First-principles data

Calculations on SnBrF in #64 with r²SCAN+rVV10 yield an E_f of -1.6 eV/atom.

With HSEsol, we obtain for KAuS in P-6m2 an E_f of -0.7 eV/atom.

Calculations on BiCo₁₃La₆ in #140 with r2SCAN yield an E_f of -0.2 eV/atom.

With PBE, we obtain for SnCuZr in #216 an E_f of -0.3 eV/atom.

With r²SCAN+rVV10, we obtain for PbTeS₃ in #62 an E_f of -0.3 eV/atom.

Calculations on Ru₃MoGd₂ in #194 with r2SCAN yield an E_f of -0.2 eV/atom.

Calculations on Pt₂YKAs₂ in #194 (NSP calculation) with r2SCAN yield an E_f of -1.0 eV/atom.

With r2SCAN, we obtain for defect chalcopyrite cadmium aluminum selenide an E_f of -1.0 eV/atom.

Calculations on CrScSi₂S₆ in #13 with PBE yield an E_f of -0.9 eV/atom.

Calculations on Rb₂TeI₄Cl₂ in #139 with r2SCAN yield an E_f of -1.1 eV/atom.

Calculations on Li₃Mn₂P₃O₁₂ in #2 with r²SCAN+U yield an E_f of -2.4 eV/atom.

With r²SCAN+rVV10, we obtain for PdK₂I₅ in #124 an E_f of -0.9 eV/atom.